DFT results

HSE06 gives interstitial C near the interface of Al2O3 on 4H-SiC(0001) (1.0 Å into the amorphous Al2O3 from interface 1, the Si face, (0001), of 4H-SiC against Al2O3, bonded to 1 O + 1 Si at charge +2, bonded to 1 Al + 1 H + 1 O + 1 Si at charge -2) (remark: one site in one model; the glass itself may hold the carrier; includes a wider rearrangement of the stack; the defect moves or rebonds away from this site; not converged with the cell's size; this method missed its lab check; includes rebonding) a vertical charge transition level (charge -1 to -2) above the valence-band maximum of 4H-SiC of 3.36 eV, a reorganization energy in the final charge state, q = -1 → -2 of 0.59 eV, a vertical charge transition level (charge -2 to -1) above the valence-band maximum of 4H-SiC of 1.72 eV, a reorganization energy in the final charge state, q = -2 → -1 of 1.05 eV and a mass-weighted atomic displacement on charge capture or emission, ΔQ (-1/-2) of 8.2 amu^½ Å.
HSE06 predicts that a near-interface Si_C defect in SiO₂/4H-SiC(11̄00) (2.1 Å into the 4H-SiC from interface 2, at a site bonded to 4 Si) (remark: one site in one model; a metastable level; this method missed its lab check) has a vertical charge transition level (charge +1 to 0) above the valence-band maximum of 4H-SiC of 0.87 eV, a reorganization energy in the final charge state, q = +1 → 0 of 0.53 eV and a mass-weighted atomic displacement on charge capture or emission, ΔQ (+1/0) of 1.2 amu^½ Å.